DFT results

α-cristobalite SiO2(101) with 4.9 single silanols per nm², band of the rock of OH2 bonded to La (mixed with the wag of OH2 bonded to La; one mode per cell) at the reacting site after the step La-O-H* + Hf(NMe2)4 → La-O-Hf(NMe2)3* + HNMe2 (earlier: LaCp3 binds at O-H and loses Cp as CpH, then H2O replaces the grafted group's Cp with OH, releasing CpH (twice)), 1.6 nm² cell
functional: PBEsol
remark: not checked against measurements; another conformer than in r2SCAN+rVV10; other bonds also changed, which the equation doesn't show; the product may have lower forms
out-of-plane IR intensity per cell: 170 km/mol